When a substitutional scandium dopant in silicon (spin magnetic moments of 0 and 1 μB in charge states +1 and 0, respectively, metastable in charge state +1) is calculated with DD-r2SCAN (remark: one charge would lose its carrier to a band; the carrier changes its orbital on the way; from an extrapolated curve; such barriers missed their lab check, and real ones can be far lower), the Marcus barrier height for hole trapping at the defect with charge 0 is 0.08 eV.
We ran HSE06 on tungsten on the zirconium site in monoclinic zirconia (total spin moment of 2 μB in the 0 charge state and 3 μB in the -1 charge state) (remark: from an extrapolated curve; such barriers missed their lab check, and real ones can be far lower) and found that its Marcus electron-capture barrier, q = 0 is 0.13 eV.
We ran DD-r2SCAN on nitrogen on the oxygen site in IGZO [P2/m, monoclinic] (cation-ordered structure, O site coordinated by 2 Ga + 2 Zn (mean distance 1.99 Å), total magnetic moment 2 μB for q = +3 and 1 μB for q = +2) (remark: one charge is never the lowest (negative U); the spin is unsure; an unsure charge correction; such barriers missed their lab check, and real ones can be far lower) and found that its Marcus electron-capture barrier, q = +3 is 0.11 eV, its height of the crossing point above the initial-state minimum in the configuration coordinate diagram, hole capture at q = +2 is 0.01 eV and its Marcus barrier height for hole trapping at the defect with charge +2 is 0.00 eV.
We ran HSE06 on Mg on Si's site in β-Si3N4 [P63/m] (net spin 1 μB at charge -1 and 0 μB at charge -2) (remark: such barriers missed their lab check, and real ones can be far lower) and found that its Marcus barrier height for hole trapping at the defect with charge -2 is 0.09 eV.